Calculated properties

Task: estimate the r²SCAN+U shifted to the HSE06 gap result for Rb3HgNi2F9 (P-3m1, #164).
Answer: onset of direct absorption at 1 per μm 4.75 eV, calculated onset above band gap 0.23 eV, onset of direct absorption at 10 per μm 5.25 eV, direct absorption at 589 nm 0.00 per μm and efficiency of an ideal solar cell 0.5 μm thick by direct absorption 0.0 %

Q: What does r²SCAN+U shifted to the HSE06 gap give for SrNiF5 (C2/c, #15)?
A: The onset of direct absorption at 1 per μm is 3.74 eV, the calculated onset above band gap is 0.15 eV, the onset of direct absorption at 10 per μm is 5.10 eV, the direct absorption at 589 nm is 0.00 per μm and the efficiency of an ideal solar cell 0.5 μm thick by direct absorption is 0.3 %.

Task: estimate the r²SCAN+U shifted to the HSE06 gap result for Pr2NiO4 (Cmce) (remark: 4f levels left out).
Answer: onset of direct absorption at 1 per μm 4.33 eV, calculated onset above band gap 0.93 eV, onset of direct absorption at 10 per μm 5.24 eV, direct absorption at 589 nm 0.00 per μm and efficiency of an ideal solar cell 0.5 μm thick by direct absorption 0.0 %

Q: What does r²SCAN shifted to the HSE06 gap give for BaCO3 (C2/m)?
A: The onset of direct absorption at 1 per μm is 7.19 eV, the calculated onset above band gap is 1.16 eV, the onset of direct absorption at 10 per μm is 7.69 eV, the direct absorption at 589 nm is 0.00 per μm and the efficiency of an ideal solar cell 0.5 μm thick by direct absorption is 0.0 %.

Task: estimate the r²SCAN shifted to the HSE06 gap result for K2(AsF6)F2 (C2/m).
Answer: onset of direct absorption at 1 per μm 4.61 eV, calculated onset above band gap 0.27 eV, onset of direct absorption at 10 per μm 5.33 eV, direct absorption at 589 nm 0.00 per μm and efficiency of an ideal solar cell 0.5 μm thick by direct absorption 0.0 %

Task: estimate the r²SCAN+rVV10 shifted to the HSE06 gap result for C11H14BrNO3S (P-1, #2).
Answer: onset of direct absorption at 1 per μm 4.91 eV, calculated onset above band gap 0.16 eV, onset of direct absorption at 10 per μm 5.03 eV, direct absorption at 589 nm 0.00 per μm and efficiency of an ideal solar cell 0.5 μm thick by direct absorption 0.0 %

Task: estimate the r²SCAN+U shifted to the HSE06 gap result for CrPO4 (P-1, #2).
Answer: onset of direct absorption at 1 per μm 3.87 eV, calculated onset above band gap 0.25 eV, onset of direct absorption at 10 per μm 5.23 eV, direct absorption at 589 nm 0.00 per μm and efficiency of an ideal solar cell 0.5 μm thick by direct absorption 0.2 %

Q: What does r²SCAN shifted to the HSE06 gap + spin-orbit coupling give for BiGa2Al(BO3)4 (C2, #5)?
A: The onset of direct absorption at 1 per μm is 4.40 eV, the calculated onset above band gap is 0.01 eV, the onset of direct absorption at 10 per μm is 4.54 eV, the direct absorption at 589 nm is 0.00 per μm and the efficiency of an ideal solar cell 0.5 μm thick by direct absorption is 0.0 %.

Task: estimate the r²SCAN shifted to the HSE06 gap result for Rb2U3PuO12 (R-3m, #166).
Answer: onset of direct absorption at 1 per μm 3.30 eV, calculated onset above band gap 0.09 eV, onset of direct absorption at 10 per μm 4.76 eV, direct absorption at 589 nm 0.00 per μm and efficiency of an ideal solar cell 0.5 μm thick by direct absorption 1.2 %

Task: estimate the r²SCAN+rVV10 shifted to the HSE06 gap result for RbTl5Cl6 (C2/m, #12).
Answer: onset of direct absorption at 1 per μm 3.61 eV, calculated onset above band gap 0.03 eV, onset of direct absorption at 10 per μm 4.24 eV, direct absorption at 589 nm 0.00 per μm and efficiency of an ideal solar cell 0.5 μm thick by direct absorption 0.8 %

Task: estimate the r²SCAN shifted to the HSE06 gap result for CuP2TeO8 (P21/m).
Answer: onset of direct absorption at 1 per μm 4.20 eV, calculated onset above band gap 0.12 eV, onset of direct absorption at 10 per μm 4.26 eV, direct absorption at 589 nm 0.00 per μm and efficiency of an ideal solar cell 0.5 μm thick by direct absorption 0.0 %

Task: estimate the r²SCAN+rVV10 shifted to the HSE06 gap result for Cm2BrCl5 (Pm, #6).
Answer: onset of direct absorption at 1 per μm 5.27 eV, calculated onset above band gap 0.02 eV, onset of direct absorption at 10 per μm 5.35 eV, direct absorption at 589 nm 0.00 per μm and efficiency of an ideal solar cell 0.5 μm thick by direct absorption 0.0 %

Task: estimate the r²SCAN shifted to the HSE06 gap result for FrRb2F3 (Immm, #71).
Answer: onset of direct absorption at 1 per μm 7.18 eV, calculated onset above band gap 0.49 eV, onset of direct absorption at 10 per μm 8.17 eV, direct absorption at 589 nm 0.00 per μm and efficiency of an ideal solar cell 0.5 μm thick by direct absorption 0.0 %

Q: What does r²SCAN shifted to the HSE06 gap give for Dy4B6O15 (C2/c, #15) (remark: 4f levels left out)?
A: The onset of direct absorption at 1 per μm is 7.54 eV, the calculated onset above band gap is 0.33 eV, the onset of direct absorption at 10 per μm is 8.09 eV, the direct absorption at 589 nm is 0.00 per μm and the efficiency of an ideal solar cell 0.5 μm thick by direct absorption is 0.0 %.

Task: estimate the r²SCAN shifted to the HSE06 gap result for Al2O3 (Pnnm, #58).
Answer: onset of direct absorption at 1 per μm 5.39 eV, calculated onset above band gap 0.18 eV, onset of direct absorption at 10 per μm 7.75 eV, direct absorption at 589 nm 0.00 per μm and efficiency of an ideal solar cell 0.5 μm thick by direct absorption 0.0 %

Q: What does r²SCAN+U shifted to the HSE06 gap give for MgMn(SeO4)2 (I-4m2, #119)?
A: The onset of direct absorption at 1 per μm is 4.90 eV, the calculated onset above band gap is 0.74 eV, the onset of direct absorption at 10 per μm is 5.56 eV, the direct absorption at 589 nm is 0.00 per μm and the efficiency of an ideal solar cell 0.5 μm thick by direct absorption is 0.0 %.

Task: estimate the r²SCAN shifted to the HSE06 gap result for FeAl2Se3S (P1, #1).
Answer: onset of direct absorption at 1 per μm 3.10 eV, calculated onset above band gap 0.19 eV, onset of direct absorption at 10 per μm 4.58 eV, direct absorption at 589 nm 0.00 per μm and efficiency of an ideal solar cell 0.5 μm thick by direct absorption 2.5 %

Task: estimate the r²SCAN+rVV10 shifted to the HSE06 gap result for TiOF2 (C2221, #20).
Answer: onset of direct absorption at 1 per μm 5.07 eV, calculated onset above band gap 0.03 eV, onset of direct absorption at 10 per μm 5.09 eV, direct absorption at 589 nm 0.00 per μm and efficiency of an ideal solar cell 0.5 μm thick by direct absorption 0.0 %

Task: estimate the r²SCAN+U shifted to the HSE06 gap result for Ba2CrO3F (P4/nmm, #129).
Answer: onset of direct absorption at 1 per μm 4.18 eV, calculated onset above band gap 0.20 eV, onset of direct absorption at 10 per μm 4.68 eV, direct absorption at 589 nm 0.00 per μm and efficiency of an ideal solar cell 0.5 μm thick by direct absorption 0.0 %

Q: What does r²SCAN shifted to the HSE06 gap give for BiScF6 (R-3, #148)?
A: The onset of direct absorption at 1 per μm is 6.89 eV, the calculated onset above band gap is 0.08 eV, the onset of direct absorption at 10 per μm is 7.09 eV, the direct absorption at 589 nm is 0.00 per μm and the efficiency of an ideal solar cell 0.5 μm thick by direct absorption is 0.0 %.

Task: estimate the r²SCAN shifted to the HSE06 gap result for K4GeO3(NH2)2 (P21/c).
Answer: onset of direct absorption at 1 per μm 4.13 eV, calculated onset above band gap 0.09 eV, onset of direct absorption at 10 per μm 6.03 eV, direct absorption at 589 nm 0.00 per μm and efficiency of an ideal solar cell 0.5 μm thick by direct absorption 0.0 %

Q: What does r²SCAN shifted to the HSE06 gap give for Sr6Y2Ga4O15 (C2, #5)?
A: The onset of direct absorption at 1 per μm is 5.30 eV, the calculated onset above band gap is 0.06 eV, the onset of direct absorption at 10 per μm is 6.14 eV, the direct absorption at 589 nm is 0.00 per μm and the efficiency of an ideal solar cell 0.5 μm thick by direct absorption is 0.0 %.

Task: estimate the r²SCAN shifted to the HSE06 gap result for BaBe2(BO3)F3 (P63, #173).
Answer: onset of direct absorption at 1 per μm 8.65 eV, calculated onset above band gap 0.42 eV, onset of direct absorption at 10 per μm 9.77 eV, direct absorption at 589 nm 0.00 per μm and efficiency of an ideal solar cell 0.5 μm thick by direct absorption 0.0 %

Q: What does r²SCAN shifted to the HSE06 gap give for ScMoO4Cl (C2/m, #12)?
A: The onset of direct absorption at 1 per μm is 4.58 eV, the calculated onset above band gap is 0.07 eV, the onset of direct absorption at 10 per μm is 4.91 eV, the direct absorption at 589 nm is 0.00 per μm and the efficiency of an ideal solar cell 0.5 μm thick by direct absorption is 0.0 %.

Task: estimate the r²SCAN+U shifted to the HSE06 gap result for Li2Fe(HPO4)(PO4) (P21, #4).
Answer: onset of direct absorption at 1 per μm 3.96 eV, calculated onset above band gap 0.05 eV, onset of direct absorption at 10 per μm 4.06 eV, direct absorption at 589 nm 0.00 per μm and efficiency of an ideal solar cell 0.5 μm thick by direct absorption 0.0 %

Q: What does r²SCAN+U shifted to the HSE06 gap give for NaTl2CeI6 (R3)?
A: The onset of direct absorption at 1 per μm is 4.34 eV, the calculated onset above band gap is 0.46 eV, the onset of direct absorption at 10 per μm is 5.57 eV, the direct absorption at 589 nm is 0.00 per μm and the efficiency of an ideal solar cell 0.5 μm thick by direct absorption is 0.0 %.

Task: estimate the r²SCAN shifted to the HSE06 gap result for CsCa(CO3)F (P-62m, #189).
Answer: onset of direct absorption at 1 per μm 7.59 eV, calculated onset above band gap 1.21 eV, onset of direct absorption at 10 per μm 8.24 eV, direct absorption at 589 nm 0.00 per μm and efficiency of an ideal solar cell 0.5 μm thick by direct absorption 0.0 %

Task: estimate the r²SCAN+rVV10 shifted to the HSE06 gap result for C11H11F3N2O4S (P-1, #2).
Answer: onset of direct absorption at 1 per μm 3.85 eV, calculated onset above band gap 0.01 eV, onset of direct absorption at 10 per μm 3.89 eV, direct absorption at 589 nm 0.00 per μm and efficiency of an ideal solar cell 0.5 μm thick by direct absorption 0.2 %

Q: What does r²SCAN shifted to the HSE06 gap give for Pb2OBrF (Cmme, #67)?
A: The onset of direct absorption at 1 per μm is 3.67 eV, the calculated onset above band gap is 0.46 eV, the onset of direct absorption at 10 per μm is 4.47 eV, the direct absorption at 589 nm is 0.00 per μm and the efficiency of an ideal solar cell 0.5 μm thick by direct absorption is 0.6 %.

Task: estimate the r²SCAN+rVV10 shifted to the HSE06 gap result for CaAg2F12 (P-4m2, #115).
Answer: onset of direct absorption at 1 per μm 3.09 eV, calculated onset above band gap 0.18 eV, onset of direct absorption at 10 per μm 3.31 eV, direct absorption at 589 nm 0.00 per μm and efficiency of an ideal solar cell 0.5 μm thick by direct absorption 3.8 %

Task: estimate the r²SCAN+U shifted to the HSE06 gap result for Mg2MnSnO6 (R3, #146).
Answer: onset of direct absorption at 1 per μm 3.62 eV, calculated onset above band gap 0.24 eV, onset of direct absorption at 10 per μm 3.79 eV, direct absorption at 589 nm 0.00 per μm and efficiency of an ideal solar cell 0.5 μm thick by direct absorption 0.7 %

Q: What does r²SCAN+U shifted to the HSE06 gap give for Mn2TiF8 (C2/m, #12)?
A: The onset of direct absorption at 1 per μm is 3.72 eV, the calculated onset above band gap is 0.03 eV, the onset of direct absorption at 10 per μm is 4.00 eV, the direct absorption at 589 nm is 0.00 per μm and the efficiency of an ideal solar cell 0.5 μm thick by direct absorption is 0.4 %.